Simulation summary

crystal, symmetry, case, theory, remark, result
diamond-cubic Ge, -, "Al_Ge-In_Ge associate, spin state with total moment 0 μB for defect charge 0 and 1 μB for defect charge -1", HISS, "the pair isn't bound at some charges; such barriers missed their lab check, and real ones can be far lower", "activation barrier for capture of an electron at charge 0, Marcus model 0.56 eV; Marcus barrier for valence-band hole capture by the -1 charge state 0.00 eV"
interstitial Mg in amorphous TaC, -, "optimized from starting points in the largest free-volume pockets, avg. over sites", RPBE on r2SCAN geometries, "not checked against measurements; a learned potential made the glass; an estimate, as the glass settled further at some sites; the glass settled further at some sites", solution energy relative to bulk Mg -0.35 eV
Si on Hf's site near the interface of amorphous HfO2 on amorphous In3GaZn2O8, -, "2.5 Å into the amorphous HfO2 from interface 1, at a site bonded to 8 O", HISS, one site in one model; a metastable level in HSE06; involves a charge at which the stack's own anions bond to each other; the same calculation in HSE06 missed its lab check, "ε(+2/+1) − E_VBM, a-In₃GaZn₂O₈ 1.97 eV"
"polar orthorhombic (Pca21) Hf0.5Zr0.5O2 with Mg on 3.12% of the cation sites, compensating vacancies on 1.56% of the O sites and uncompensated vacancies on 1.56% of the O sites", -, "stress-free, one quasi-random Zr16Hf15MgO62 cell, uniform polarization reversal with oxygen crossing the cation planes, through Pbcm", r2SCAN, the same calculation in r2SCAN+rVV10 missed its lab check; real films switch at far lower fields, intrinsic Ec from the steepest slope of the path (forward) 16.6 MV/cm; backward intrinsic coercive field (maximum-slope estimate from the switching path) 16.0 MV/cm
"the aqueous conversion of [Y(SO4)2(H2O)7]⁻ (capped square antiprismatic, singlet, ligand bound by 2 sulfuryl O) to [Y(SO4)2(H2O)6]⁻ (dodecahedral, singlet, ligand bound by 2 sulfuryl O)", -, "balanced by liquid water; ligand, in any protonation state: sulfate", PBE0-D3(BJ)/SMD//B3LYP-D4 with no outer waters, not checked against measurements, "standard Gibbs energy change (ΔG°, 25 °C) -4.4 kJ mol⁻¹"
"Mo(110)-(2×1)-O surface, 0.5 ML O in threefold hollows", -, "gain peak (mostly the up-and-down vibration of H bonded to three Mo) in the infrared difference spectrum (after less before, reacting groups only, field normal to the surface, 20 cm-1 line width) of the step NH3 → NH2* + H* (NH3 dissociates at a bond to H), supercell cross-section 1.1 nm²", r2SCAN+rVV10, not checked against measurements; the product may have lower forms, "integrated absorption intensity A gained per cell, as for one IR line of equal height 1.6 km/mol"
HfC, Fm-3m, "Ag migration by the vacancy mechanism, on C's site, paired with a vacancy of C", r2SCAN, not checked against measurements, "Eb(solute–vacancy), with Eb > 0 for attraction 0.15 eV"
HBr on clean RuO₂(110), -, "coverage 0.85 per nm², reacted: split into Br (on Ru) and H (on O), 1 Br-H bond opened", r2SCAN+rVV10, the slab's magnetism is unchecked; the slab's magnetism is probably much exaggerated, nonlocal correlation contribution to the adsorption energy (dispersion) -0.24 eV
bare (110)-oriented GaP substrate, -, "etch step *PH2 + *PH → *P + PH3(g) (PH3 forming from PH2 and a neighbouring PH; once the site has reacted with 3 HCl), supercell cross-section 1.25 nm²", HSE06-D3(BJ)//r2SCAN+rVV10, "its k-points omit Γ, so the gap may be too wide; the initial surface may have a lower form", theoretical energy gap Eg of the thin slab with its surface states prior to the reaction 2.27 eV; HOMO level of the slab before the etch step (E_vac = 0) -6.62 eV; lowest unoccupied level of the slab relative to the vacuum level before reaction -4.35 eV
amorphous ternary oxide containing gallium and zinc in a mole ratio of 2 to 1, -, "Ga atom (bonded to 4 O; 3.83 Å from the defect) at interstitial H (charge -1; as H on metal; nearest metals Ga at 1.5 Å, Ga at 2.5 Å, Ga at 2.8 Å, Ga at 3.0 Å and Ga at 3.1 Å)", HSE06 on r2SCAN geometries, such values missed their lab check; a learned potential made the glass; usually not the lowest form at this charge, gallium-71 quadrupolar coupling C_Q 16.1 MHz
TiAl, P4/mmm, "free-standing 1.14 nm diameter [110] nanowire, indices of the four-atom cell, 18 atoms per repeat, as Al9Ti9", RPBE on rescaled r2SCAN geometries, not checked against measurements, formation energy per atom relative to the parent bulk crystal at 0 K 0.644 eV per atom; surface excess energy based on nominal area at 0 K 1.80 J/m^2
reaction Ir(EtCp)(cod)* → Ir(EtCp)* + cod* on Ir(211) precovered with 7.7 O per nm², -, "1.82 nm² cell, cod: 1,5-cyclooctadiene", optB88-vdW//rev-vdW-DF2, the same calculation in rev-vdW-DF2 missed its lab check on clean surfaces' barriers; the clean surface was searched harder than the layer; it binds differently on the clean surface, "change in apparent activation energy relative to the clean surface, both measured from the gas phase 2.14 eV"
"OH-terminated m-HfO₂(1̄11) (terminal OH: 2.3 nm⁻², bridging OH: 2.3 nm⁻²)", -, "C atom (in C10H24N3W; bonded to N and 3 C; C-N 1.44 Å, C-C 1.53 to 1.54 Å) of the adsorbed product of the step O-H* + W(NtBu)2(NMe2)2 → O-W(NtBu)2(NMe2)* + HNMe2, at a coverage of 0.76/nm²", PBEsol ΔSCF on r2SCAN+rVV10 geometries, "its lab check passed, but had no case like this; the product may have lower forms", "C 1s binding energy (referenced to the vacuum level of the adsorbate-free surface, calibrated to one measured line) 291.27 eV"
"Ta(CH₃)₃Cl₂* → Ta(CH₂)(CH₃)₂Cl₂* + H* on Cl-precovered, Al-terminated Al₃Ta(110) (7.2 Cl/nm²)", -, cell cross-section 1.4 nm^2, r2SCAN+rVV10//rev-vdW-DF2, the same calculation in rev-vdW-DF2 missed its lab check on clean surfaces' barriers; the surface itself rearranges; the layer rearranges into a lower form than its reference; the layer has a lower arrangement that the search missed; counts from the reactant's rearranged layer; may include a further rebuilding of the surface; a lower path may have been missed, forward activation barrier from the adsorbed reactant 1.78 eV
the gas-phase silylation Co(acac)2 + SiH2Cl2 → Co(SiHCl2)(acac) + Hacac, -, "Hacac: acetylacetone (enol), acac: acetylacetonate", transition-state theory with Eckart tunneling on PW6B95-D3(BJ)//ωB97X-D3(BJ), not checked against measurements, "log10 k at 100 °C (high-pressure limit, k in cm³ molecule⁻¹ s⁻¹) -34.6; log10 k at 200 °C (high-pressure limit, k in cm³ molecule⁻¹ s⁻¹) -30.4; log10 k at 300 °C (high-pressure limit, k in cm³ molecule⁻¹ s⁻¹) -27.6; log10 k at 400 °C (high-pressure limit, k in cm³ molecule⁻¹ s⁻¹) -25.6"
Ta₄N₅, I4/m, point defect Naᵢ, optB86b-vdW on r2SCAN geometries, not checked against measurements, solution energy of Na relative to bulk Na 0.40 eV
the (11-28) twin boundary in WC-type TaN, -, -, r2SCAN + Landauer transport, "this method missed its lab check on pure metals' clean boundaries; sensitive to the cell, as the crystal has few channels", area-normalized resistance 61.7 fΩ m²; mean electron reflection probability 59.7 %; G/A (Landauer) 0.009682 ×10¹⁵ S/m²
wurtzite AlN, P63mc, "Li on Al's site next to Li on Al's site, charge -1, spin 1/2, about C1 symmetry, nucleus: N with 4 Al at 1.89 to 1.90 Å, 2.83 Å from the atom with the most spin", r2SCAN on HSE06 geometries, the ground state is unsure, ¹⁴N nuclear quadrupole coupling constant 0.14 MHz; site spin magnetisation (Voronoi-cell integration) 0.029 electrons
amorphous ternary oxide containing indium and zinc in a mole ratio of 5 to 1, -, "O atom (bonded to 3 In and 1 Zn; 3.24 Å from the defect) at an O vacancy holding two H (charge +2; as one H on metal and a hydroxyl; the missing O was bonded to 3 In; nearest metals In at 2.0 Å, In at 2.3 Å, In at 2.7 Å, Zn at 2.8 Å and In at 3.5 Å)", r2SCAN, such values missed their lab check; a learned potential made the glass, ¹⁷O quadrupolar coupling constant C_Q -2.64 MHz; quadrupole asymmetry parameter η 0.56
amorphous In-Ga-Zn-O (In:Ga:Zn = 1:1:2), -, "O atom (bonded to 3 In and 1 Zn; 2.78 Å from the defect) at an O vacancy (charge +2; the missing O was bonded to 2 In and 2 Zn; nearest metals Zn at 2.3 Å, In at 2.3 Å, In at 2.3 Å, Zn at 2.8 Å and Zn at 3.2 Å)", r2SCAN, "not checked against measurements; a learned potential made the glass; without the cell's charged background, about 0.2 eV higher per unit of positive charge; with the core hole its sign may differ", "initial-state contribution to the O 1s binding energy shift from the average over O atoms in the defect-free film 0.45 eV; O 1s BE shift (initial state only, same atom, defective minus pristine) 0.80 eV"
OH-terminated α-cristobalite SiO₂(101) bearing 4.9 single Si–OH groups per square nanometer, -, "Cl atom (bonded to W; one of 3 alike) of intact adsorbed WCl5, at a coverage of 0.61/nm²", r2SCAN ΔSCF on r2SCAN+rVV10 geometries, not checked against measurements, initial-state term of ΔEB(Cl 2p3/2) relative to Cl attached to H in HCl gas 0.04 eV
monoclinic ZrO₂, -, "point defect As_Zr, spin state with total moment 1 μB for defect charge -2 and 0 μB for defect charge -3", r2SCAN, one charge is never the lowest (negative U); the same atoms are lower as another defect; such values missed their lab check, "E_rel (q = -2, from the q = -3 geometry) 1.05 eV; electron–phonon coupling strength (Huang–Rhys factor) in charge state -2, from the geometry of charge state -3 34; effective phonon energy at charge -2, -2/-3 configuration coordinate 25 meV; effective phonon energy at charge -3, -2/-3 configuration coordinate 29 meV"
"a single Ga adatom on Si(111), with one Cl on each top Si atom", -, -, rev-vdW-DF2, the same calculation in r2SCAN+rVV10 missed its lab check on metal adatoms, adatom binding energy relative to the free atom (negative = bound) -1.602 eV
Al on Ga's site near the interface of amorphous Al2O3 on amorphous InGaZnO4, -, "2.2 Å into the amorphous InGaZnO4 from interface 1, at a site bonded to 5 O", HSE06, one site in one model; shallow levels aren't counted; includes a wider rearrangement of the stack, lowest-formation-energy charge state with the Fermi level at the valence band edge of amorphous InGaZnO₄ 2 e; stable charge state at the CBM of amorphous InGaZnO₄ 0.00 e
native O atom near the interface of amorphous SiO₂ on beta-Ga₂O₃(2̄01), -, "0.4 Å into the amorphous SiO2 from interface 1, total charge +1, reaction: O-H → H on another O, sought towards the channel's middle", HSE06, one path at one site in one model; the reactants have a lower arrangement; not checked against measurements, "forward reaction barrier 1.14 eV; energy difference between final and initial states, E_f − Ei 0.70 eV"
bare (0001)-oriented cobalt surface, -, "adsorbed product of the step ZnEt2 → ZnEt* + Et*, at a coverage of 1.19/nm²", r2SCAN on r2SCAN+rVV10 geometries, the product may have lower forms, WF after adsorption 4.29 eV
amorphous InGaZnO4 (cooled at 270 K/ps), -, "O atom (bonded to 1 Ga and 3 Zn; 3.04 Å from the defect) at two interstitial H from a split H2 (charge 0; as one H on metal and a hydroxyl; the metals nearest to either H are Zn at 1.7 Å, In at 2.1 Å, Zn at 2.5 Å, Zn at 2.5 Å and In at 2.7 Å)", LAK on r2SCAN geometries, such values missed their lab check; a learned potential made the glass, ¹⁷O quadrupolar coupling constant C_Q -2.01 MHz
hexagonal GaN, -, "Fe_Ga-Beᵢ associate, charge +1, spin 2, about Cs symmetry, nucleus: Ga with 4 N at 1.92 to 1.96 Å, 3.15 Å from the atom with the most spin, mean of 2 alike", r2SCAN on HSE06 geometries, the isotropic part lacks core polarization; in a test radical the isotropic part was over 25% off the all-electron value, gallium-69 contact hyperfine constant 12.9 MHz; axial hyperfine coupling constant b of ⁶⁹Ga (with A∥ = a + 2b) 1.27 MHz
amorphous ternary oxide containing indium and zinc in a mole ratio of 1 to 3, -, "Zn atom (bonded to 4 O; 3.61 Å from the defect) at interstitial H (charge +1; as a hydroxyl; nearest metals Zn at 2.4 Å, Zn at 2.4 Å, Zn at 2.6 Å, In at 2.6 Å and In at 2.9 Å)", LAK on r2SCAN geometries, such values missed their lab check; a learned potential made the glass, C_Q(⁶⁷Zn) 23.8 MHz
pristine α-Al₂O₃(11̄02), -, "O atom (bonded to H and C, and to Al of the surface) of intact adsorbed acetic acid, at a coverage of 0.82/nm²", r2SCAN ΔSCF on r2SCAN+rVV10 geometries, "at best metastable, as a reacted form is lower", "O 1s binding energy (referenced to the vacuum level of the adsorbate-free surface, calibrated to one measured line) 538.58 eV; O 1s binding energy shift relative to the substrate peak 2.56 eV; initial-state contribution to the substrate-referenced oxygen 1s binding-energy shift 2.02 eV; final-state contribution to the O 1s core-level shift relative to the substrate peak 0.54 eV"
hydrogen interstitial defect in amorphous In-Si-Zn oxide of metal composition In:Si:Zn = 3:1:2, -, -, HISS + transition-state theory with r2SCAN prefactors, "a learned potential made the glass; the activation energy is too high, to judge by measurements on In-Ga-Zn oxides", "SD over samples of the activation energy for defect diffusion (charge +1, 100–400 °C) 0.17 eV"
amorphous In-Ga-Zn-O (In:Ga:Zn = 1:1:4), -, "O atom (bonded to 1 Ga and 2 Zn; 3.09 Å from the defect) at interstitial H (charge -1; as H on metal; nearest metals Zn at 1.6 Å, Zn at 1.7 Å, Ga at 3.0 Å, Ga at 3.1 Å and Zn at 3.6 Å)", HSE06 on r2SCAN geometries, such values missed their lab check; a learned potential made the glass; usually not the lowest form at this charge, ¹⁷O quadrupolar coupling constant C_Q 4.70 MHz